Simulation summary

Calculations on C16H12ClFO3S (P-1) with HSE yield a theoretical band gap of 4.23 eV.

With HSE, we obtain for Ca3InBi2N (Immm) a theoretical band gap of 0.00 eV.

Calculations on Y2Se5 (Cmcm) with HSE yield a theoretical band gap of 0.00 eV.

Calculations on KFePt3O8 (Cm) with r²SCAN yield a theoretical band gap of 1.32 eV.

Calculations on CaMo2O4 (Cm) with HSE yield a theoretical band gap of 2.30 eV.

Calculations on MnSbSe3 (Pnma) with HSE yield a theoretical band gap of 0.00 eV.

With r²SCAN, we obtain for Y3RuPt2 (Cmmm) a theoretical band gap of 0.00 eV.

Calculations on Ba2Eu2Bi2O (I4/mmm) with HSE yield a theoretical band gap of 0.33 eV.